DFT results

crystal & space group & case & theory & remark & formation energy E_f [eV] \\
\hline
orthorhombic Al6 Nb1 Ta1 & Cmmm, no. 65 & Nb_Ta^{0}, -0.75% equibiaxial strain parallel to (010) ({001} of the underlying tetragonal lattice), 32-atom simulation cell, pure elements as reservoirs & DFT (PBE) & doubtful: it includes the strain energy of another functional's geometry & -0.4 \\
monoclinic Ge1 O4 Si1 & P21/c, no. 14 & V_Si^{0}, 36-atom supercell, referenced to the pure elements & DFT (PBEsol) & - & 14.6 \\
trigonal C2 Ge1 Sn3 & P3m1, no. 156 & Cu_i^{0}, 24-atom supercell, referenced to the pure elements & DFT (PBEsol) & doubtful: it includes the strain energy of another functional's geometry & 1.0 \\
triclinic In6 S1 Se5 & P1, no. 1 & V_In^{0} (site 2 of 6), 36-atom supercell, referenced to the pure elements & r2SCAN+D3(BJ)-ATM & doubtful: it includes the strain energy of another functional's geometry & 2.8 \\
Ga3AlAs2Bi2 & P3m1 & neutral Al-on-Ga antisite (site 2 of 3), 32-atom cell, from the pure elements & DFT (PBE) & - & -0.1 \\
Na2Li4InSb & R-3m & neutral Sb-on-Li antisite (next to 3 In, 6 Li, 4 Na and 1 Sb), 32-atom cell, from the pure elements & AM05 & doubtful: it includes the strain energy of another functional's geometry & -0.3 \\
hexagonal Ag1 Mg14 Sb1 & P-6m2, no. 187 & Mg_i^{0}, 32-atom supercell, referenced to the pure elements & DFT (PBEsol) & - & 1.2 \\
tetragonal Ge1 Si6 Sn1 & P-42m, no. 111 & Si_Ge^{0}, 32-atom supercell, referenced to the pure elements & LAK & doubtful: it includes the strain energy of another functional's geometry & -0.1 \\
orthorhombic Ge1 O8 Si2 Sn1 & Cmmm, no. 65 & V_O^{0} (next to 1 O, 2 Si and 1 Sn), 24-atom supercell, referenced to the pure elements & MACE-MPA-0 (machine-learned potential) & - & 3.8 \\
trigonal Mo1 N2 Nb1 & P3m1, no. 156 & V_Mo^{0} (site 2 of 2), 32-atom supercell, referenced to the pure elements & optB88-vdW & doubtful: it includes the strain energy of another functional's geometry & 1.0 \\
rhombohedral In1 N2 Sc1 & R-3m, no. 166 & V_N^{0} (next to 6 In), 32-atom supercell, referenced to the pure elements & DFT (r2SCAN) & doubtful & 2.1 \\
tetragonal Hf1 O8 Ti1 Zr2 & I-42m, no. 121 & Ti_Zr^{0}, 48-atom supercell, referenced to the pure elements & DFT (PBEsol) & - & 1.4 \\
monoclinic Al3 B2 Ga1 N6 & Cm, no. 8 & V_B^{0} (site 2 of 2), 36-atom supercell, referenced to the pure elements & DFT-LDA & doubtful: it includes the strain energy of another functional's geometry & 7.5 \\
orthorhombic As1 Ga3 N2 & Cmc21, no. 36 & Ga_i^{0}, 36-atom supercell, referenced to the pure elements & SevenNet-l3i5 (machine-learned potential) & - & 2.9 \\
In4AlP5 & Cm & neutral P vacancy (site 3 of 5), 30-atom cell, from the pure elements & optB88-vdW & doubtful: it includes the strain energy of another functional's geometry & 2.2 \\
rhombohedral Ga1 In6 Sb7 & R3m, no. 160 & In_Sb^{0} (site 5 of 7), 42-atom supercell, referenced to the pure elements & DFT (r2SCAN) & doubtful: it includes the strain energy of another functional's geometry & 1.5 \\